Computed values

the reaction Ru(CH3C(CH)CHC(CH2)CH3)(EtCp)* → Ru(EtCp)* + CH3C(CH)CHC(CH2)CH3* on Ru(0001) was studied in optB88-vdW//rev-vdW-DF2 (remark: the same calculation in rev-vdW-DF2 missed its lab check; the barrier may be far too high, as the path may not begin at the reactant's lowest pose), where its activation barrier from the adsorbed reactant equals 0.43 eV.
The band of the O-H stretch of weakly hydrogen-bonded OH bonded to Si (2 modes per cell) at the reacting site before the step O-H* + HfCl4 → O-HfCl3* + HCl on α-cristobalite SiO2(101) with 4.9 single silanols per nm² (1.6 nm² cell) was studied in r²SCAN+rVV10 (remark: such values missed their lab check in r2SCAN+rVV10), where its harmonic wavenumber (intensity-weighted mean) equals 3696 cm-1 and its harmonic wavenumber with D in place of H equals 2692 cm-1.
Within RPBE, solute Cl at the Mo(110)/bcc-Ta(110) CSL heterointerface (one solute atom per 0.63 nm², matched at 9:8 surface cells, rotated by 19.5°, Ta strained by 1.1% and 1.1%) (remark: the same calculation in r2SCAN missed its lab check; an idealized interface, with no sites tried inside the Ta; an atom of the conductor has entered the other material) is found to have a Rice-Wang change in the work of separation per solute atom (negative if embrittling) (solute on the Mo fracture surface) of -5.28 eV.
the gas-phase reaction NbH3Cp2 → NbHCp2 + H2 was studied in rev-vdW-DF2//PBE0-D3(BJ) (remark: not checked against measurements), where its reaction enthalpy at 298 K equals 101.7 kJ/mol.
Within r2SCAN, a Pt atom (bonded to 9 Pt at 2.72 to 2.94 Å; in the electrode's outer plane) in a stack of monoclinic HfO2(010) between Pt(111) electrodes (remark: one small model of the interface) is found to have a Bader charge of Pt (ground state) of -0.16 e.
Within r²SCAN+rVV10, one H2 molecule in non-crystalline Si3N4 (at one cell's bottleneck, in a ring of 4 Si and 4 N atoms, centred 1.65 Å from the nearest atom of the undisturbed glass, closest contact H to N 1.89 Å) (remark: not checked against measurements; a learned potential made the glass; for the intact gas, which may also react with the glass) is found to have a barrier to permeation (highest point of the easiest path through the glass, relative to the free gas) of 3.26 eV, a barrier to diffusion (highest point of the easiest path through the glass, relative to the lowest site) of 2.92 eV and a zero-point correction to the barrier to permeation of 0.26 eV.
An In atom (bonded to 5 O; to 6 O without the defect; 3.52 Å from the defect) at interstitial H (charge -1; as H on metal; nearest metals Ga at 1.8 Å, In at 1.9 Å, Ga at 2.7 Å, Zn at 3.0 Å and In at 3.1 Å) in amorphous InGaZnO4 was studied in HSE06 on r²SCAN geometries (remark: such values missed their lab check, which had only other elements; a learned potential made the glass; usually not the lowest form at this charge), where its quadrupole coupling C_Q of ¹¹⁵In equals 307 MHz.
The reaction Al* + 3 HCl(g) + 2 CO(g) → Al vacancy holding 3 H + AlCl3(CO)2(g) at a top Al atom (originally bonded to 3 O) on bare (0001) surface of α-Al2O3 (1.37 nm² cell) was studied in RPBE//r²SCAN+rVV10 (remark: not checked against measurements; the last uptake includes an O atom's return to its site), where its overall reaction energy per atom removed equals -1.75 eV.